Compound, Space group, Method, Result
C10H10F2S2, P-1, r2SCAN+rVV10, elastic stiffness constant C45 1.1 GPa; elastic stiffness constant C46 -1.2 GPa; elastic stiffness constant C56 -0.6 GPa
La2CuGa, No. 59, DFT-r2SCAN, elastic stiffness constant C11 69.3 GPa; elastic stiffness constant C12 30.4 GPa; elastic stiffness constant C13 35.2 GPa; elastic stiffness constant C22 62.4 GPa; elastic stiffness constant C23 28.1 GPa; elastic stiffness constant C33 67.4 GPa
Ca6Zn5Si, No. 65, DFT-r2SCAN, elastic stiffness constant C11 81.4 GPa; elastic stiffness constant C12 8.4 GPa; elastic stiffness constant C13 28.7 GPa; elastic stiffness constant C22 80.5 GPa; elastic stiffness constant C23 26.7 GPa; elastic stiffness constant C33 63.4 GPa
Cu2ScSe3, C2/m, DFT-r2SCAN, elastic stiffness constant C44 16.2 GPa; elastic stiffness constant C55 22.0 GPa; elastic stiffness constant C66 21.1 GPa; elastic stiffness constant C15 16.2 GPa; elastic stiffness constant C25 7.9 GPa; elastic stiffness constant C35 6.7 GPa
ZrCoCuIn, No. 216, DFT-r2SCAN, elastic stiffness constant C11 192 GPa; elastic stiffness constant C12 98.8 GPa; elastic stiffness constant C44 88.1 GPa
Cu2HgSiTe3Se, No. 8, r2SCAN+rVV10, elastic stiffness constant C44 32.9 GPa; elastic stiffness constant C55 33.2 GPa; elastic stiffness constant C66 15.9 GPa; elastic stiffness constant C15 -0.6 GPa; elastic stiffness constant C25 -0.6 GPa; elastic stiffness constant C35 -1.5 GPa
CuClF10, No. 14, r2SCAN+rVV10, elastic stiffness constant C11 34.1 GPa; elastic stiffness constant C12 10.3 GPa; elastic stiffness constant C13 6.3 GPa; elastic stiffness constant C22 45.6 GPa; elastic stiffness constant C23 8.3 GPa; elastic stiffness constant C33 23.2 GPa
LaCuInGa2, No. 44, DFT-r2SCAN, elastic stiffness constant C11 140 GPa; elastic stiffness constant C12 39.3 GPa; elastic stiffness constant C13 61.3 GPa; elastic stiffness constant C22 119 GPa; elastic stiffness constant C23 72.0 GPa; elastic stiffness constant C33 120 GPa